| crystal | symmetry | theory | remark | formation energy from the elements [eV atom⁻¹] |
|---|---|---|---|---|
| Mg12Sc | I4/mmm | LDA | doubtful: it includes the strain energy of another functional's geometry | 0.06 |